| Crystal | Case | Functional | Remark | Segregation energy from a substitutional site in bulk Ru (negative if bound) (most stable site) [eV] |
|---|---|---|---|---|
| Cr-doped Σ7 (213̄0)[0001] symmetric tilt grain boundary of hcp Ru | areal solute density 1/0.61 nm⁻² | DFT-PBEsol | the same calculation in r2SCAN missed its lab check | 0.11 |